Calculated properties

- KW2O6 (No. 225): PBEsol volumetric mass density 7.28 g/cm3, D(E_F) 0.15 per eV per atom